Calculated properties

## Ca2NH [R-3m]
AFQMC results
cohesive energy: 3.563 eV/atom

## MoIr₄Al₅ [P4/mmm, No. 123]
PBEsol results
bulk modulus: 230 GPa

## Cs2CoRhS4 [Imm2]
HSE06 results
volume: 31 Å³/atom

## Pb₃SnSeTe₃ [P4/mmm, No. 123]
GFN1-xTB (tight binding) results
volume: 28 Å³/atom